{"formula": "the product complex of the gas-phase ligand exchange MoF6 + Zn(C2H5)2 → Mo(C2H5)F5 + Zn(C2H5)F", "case": "singlet", "xc": "ωB97X-D3(BJ)", "Zn-F bond distance (bond that forms during the reaction) [angstrom]": 1.98, "Mayer bond order (MBO) of the Zn–F bond created during the reaction": 0.32}
{"formula": "gaseous ZnF2", "case": "name: zinc difluoride", "xc": "ωB97X-D3(BJ)", "centre-to-ligand Zn–F distance [angstrom]": 1.738, "θ_F-Zn-F [degrees]": 180}